nickel monosilicide in P63/mmc, hexagonal
functional: LAK
remark: doubtful: it includes the strain energy of another functional's geometry
relative energy E_rel (reference: Pnma structure): 484.5 meV/atom

hafnium monosilicide in F-43m, cubic
functional: DFT (PBE)
relative energy E_rel (reference: Pnma structure): 1328 meV/atom

barium carbonate in C2/m, monoclinic
functional: AM05
remark: doubtful: it includes the strain energy of another functional's geometry
relative energy E_rel (reference: Pnma structure): 28.06 meV/atom

trigonal BaSi2 in P-3m1
functional: PBE+D3(BJ)
remark: doubtful: it includes the strain energy of another functional's geometry
relative energy E_rel (reference: Pnma structure): -26.45 meV/atom

PtSi in P63mc
functional: PW91
remark: doubtful: it includes the strain energy of another functional's geometry
relative energy E_rel (reference: Pnma structure): 268.0 meV/atom

barium diiodide in P-62m, hexagonal
functional: DFT (r2SCAN)
remark: doubtful: it includes the strain energy of another functional's geometry
relative energy E_rel (reference: Pnma structure): 3.04 meV/atom

dimagnesium silicate in P-3m1, trigonal, P-3m1 starting geometry
functional: DFT (PBEsol)
relative energy E_rel (reference: Pnma structure): 60.55 meV/atom

Ca2SiO4 in P63mc
functional: SevenNet-0 (machine-learned potential)
relative energy E_rel (reference: Pnma structure): 230.7 meV/atom

lead(II) zirconate in Amm2, orthorhombic
functional: DFT (PBE)
relative energy E_rel (reference: Pnma structure): -2.02 meV/atom

calcium difluoride in P4/mmm, tetragonal
functional: SevenNet-l3i5+D3(BJ) (machine-learned potential)
relative energy E_rel (reference: Pnma structure): 202.4 meV/atom

YGaO3 in P63/mmc, hexagonal
functional: TPSS
remark: doubtful: it includes the strain energy of another functional's geometry
relative energy E_rel (reference: Pnma structure): 24.52 meV/atom

rock-salt germanium(II) selenide in Fm-3m, cubic
functional: PET-OMat-S (machine-learned potential)
remark: doubtful: it includes the strain energy of another functional's geometry
relative energy E_rel (reference: Pnma structure): 22.79 meV/atom

rock-salt stannous sulfide
functional: DFT (LDA)
relative energy E_rel (reference: Pnma structure): 37.60 meV/atom

zinc-blende mercury monoxide
functional: MACE-MPA-0+D3(BJ) (machine-learned potential)
relative energy E_rel (reference: Pnma structure): 122.7 meV/atom

sodium metaantimonate in Pm-3m, cubic
functional: DFT (LDA)
remark: doubtful: it includes the strain energy of another functional's geometry
relative energy E_rel (reference: Pnma structure): 101.5 meV/atom

BaCl2 in P-3m1
functional: RPBE+D3
remark: doubtful: it includes the strain energy of another functional's geometry
relative energy E_rel (reference: Pnma structure): 112.7 meV/atom